second transition state of Ga-As bond breaking during aqueous etching of GaAs with HF (modeled by the Ga(OH)₂(H₂O)-AsH₂ cluster), no further explicit waters, etchant at 1 mol/L, a path on which the metal first binds the new group; at this point: 2 H transfers
functional: ωB97M-V/SMD//B3LYP-D4
Ga-As Wiberg bond order (bond to the leaving group): 0.80
intrinsic atomic orbital charge on the central Ga: 1.18 e
intrinsic atomic orbital charge on the leaving As: 0.08 e